Computed values

Task: estimate the optB88-vdW//rev-vdW-DF2 result for the bimolecular surface reaction of Al(CH3)3 and MoOCl3 adsorbates to Al(CH3)3Cl and MoOCl2 adsorbates on the (110) face of molybdenum (remark: the same calculation in rev-vdW-DF2 missed its lab check; only an estimate, as no saddle converged).
Answer: activation barrier from the separately adsorbed reactants 1.00 eV